Computed values

| crystal | symmetry | case | method | remark | E_form [eV] | experimental value |
|---|---|---|---|---|---|---|
| NaPt3B | P6/mmm, hexagonal | neutral B_i, 30-atom cell, μ_i = μ_i(pure element) | LAK | doubtful: it includes the strain energy of another functional's geometry | 0.3 | - |
| Ge | P-3m1 | neutral Ge vacancy, 36-atom cell, from the pure elements | Tersoff (force field) | - | 3.6 | Ge (diamond cubic, Fd-3m): vacancy formation energy 2 eV (approximate, charged vacancies, quenching) |